Calculated properties

rev-vdW-DF2 predicts that the I-transfer step from adsorbed Al(CH₃)I₂ to the Mo(321) surface, Al(CH₃)I₂* → Al(CH₃)I* + I* (remark: this method missed its lab check; no saddle, as the path falls straight to the products; a reactant or product has no intact minimum) has an apparent barrier along the proposed path, referenced to the gas-phase reactant of -3.02 eV.